Within DFT (PBEsol), trigonal Ag₂CsSe₂Tl in P-3m1, No. 164 is found to have a density ρ of 7.072 g/cm³, an average nearest-neighbour interatomic distance of 2.883 Å, an a-axis lattice constant of 4.487 Å, a lattice parameter c of 9.577 Å and a Cs-site bond length averaged over the 12 nearest neighbours of 3.752 Å.

tetragonal AuBaPbZn₂ in I4mm, No. 107 was studied in HSE06 hybrid DFT, where its volume per atom equals 25.4 Å³ per atom.

trigonal CdCu₂Sb₂Sr in P-3m1, No. 164 was studied in DFT-LDA, where its ΔHf equals -0.32 eV per atom.

Within DFT (PBEsol), monoclinic Nb₂NiSi₄Ti in Pm, No. 6 is found to have a DOS near EF (about ±0.2 eV) of 0.409 states/eV per atom.

Within HSE06+D3, alpha-CO in P213 (at 1.5 GPa) is found to have a calculated band gap Eg of 7.61 eV.

Within DFT (PBEsol), orthorhombic Mg₃NiO₄ in Cmmm, No. 65 is found to have a ΔHf of -2.22 eV per atom.

Ru2AgSn4 in R-3m was studied in r2SCAN meta-GGA, where its DOS near EF (about ±0.2 eV) equals 0.532 states/eV per atom.

Sc2C3N6 in R-3c was studied in M06-HF, where its calculated minimum direct band gap equals 10.82 eV.

Within PBEsol+DMFT, monoclinic FeNi₆Pt₂ in C2/m, No. 12 is found to have a largest paramagnetic-state d-shell local moment at long times of 2.643 μB and a max. d-shell μ_inst of 2.838 μB.

Within HSE06 hybrid DFT, trigonal Ba₂MnO₃ in P-3m1, No. 164 (at 8 GPa) (remark: doubtful: two programs disagree under PBEsol) is found to have an a-axis lattice constant of 3.547 Å.

trigonal S₃Sc₂Y in P-3m1, No. 164 was studied in r2SCAN meta-GGA, where its ΔHf equals -2.16 eV per atom.

cubic MnO₆Sr₂Ta in Fm-3m, No. 225 was studied in DFT (PBEsol) (remark: doubtful), where its R at 589 nm equals 17.39 %, its optical constant n at 589 nm equals 2.362, its k at 589 nm equals 0.365, its optical constant n at 193 nm equals 1.720 and its k at 193 nm equals 1.441.

Within r2SCAN meta-GGA, tetragonal GaRu₄Sc₅ in P4/mmm, No. 123 is found to have a volume per atom of 16.9 Å³ per atom.

Within r2SCAN meta-GGA, orthorhombic ZnGeN2 in Pna21 (+0.75% uniaxial strain along [100]) is found to have a largest N–ligand distance in the first coordination shell of 2.050 Å and an average strain perpendicular to the loading direction of -0.184 %.

Ba5Sb2OS in P4/mmm was studied in r2SCAN0, where its calculated band gap Eg equals 1.95 eV.

Within r2SCAN meta-GGA, tetragonal O₆Ru₂V in P4₂/mnm, No. 136 (lattice parameters set to Ta₂VO₆ values) is found to have a bulk elastic modulus of 119 GPa.

Cs6OSe2 in P-3m1 (at 1.5 GPa) was studied in HSE06 hybrid DFT, where its CBM effective mass equals 0.36 m_e.

Within DFT (PBEsol), orthorhombic KNp₂Se₆ in Immm, No. 71 is found to have a net magnetic moment μ of 0.70 Bohr magnetons per atom.

trigonal CsGe₂KP₂ in P3m1, No. 156 was studied in SCAN0, where its calculated band gap Eg equals 1.78 eV.

orthorhombic EuIn₂ in Imma, No. 74 (lattice parameters set to EuCd₂ values) was studied in DFT (PBEsol), where its bulk elastic modulus equals 58 GPa.

monoclinic Mo₅Ni₂ in C2/m, No. 12 (at 3 GPa) was studied in HSE06 hybrid DFT, where its DOS near EF (about ±0.2 eV) equals 0.530 states/eV per atom.

Within HSE12s, orthorhombic AgAlY in Pnma, No. 62 is found to have a calculated band gap Eg of 0.00 eV.

Within DFT (PBEsol), tetragonal BiF₈K₂Lu in P4/mmm, No. 123 is found to have a ΔHf of -3.09 eV per atom.

Within optB88-vdW, AsS in C2/c (at 3 GPa) is found to have a calculated band gap Eg of 0.98 eV. When AsS (realgar, P21/c) at ambient pressure is measured, the band gap is 2.5 eV.